With PET-OMAD-S+D3(BJ) (machine-learned potential), we obtain for In3GaTeSe3 (Pm) (Pm order with 33% unlike pairs) an energy relative to the Pm order with 39% unlike pairs of -3.225 meV/atom.